HSE06 predicts that La2RhCo3As4 [C222, orthorhombic] has a mean density of states in a window of roughly ±0.4 eV centred on E_F of 0.373 states/eV per atom, a degree of spin polarisation around E_F of -6.04 % and a largest local spin magnetic moment μ_spin of 1.843 μB.
vdW-DF3-opt2 gives La5FeAg2 [Pbam, orthorhombic] a mean density of states in a window of roughly ±0.4 eV centred on E_F of 1.141 states/eV per atom.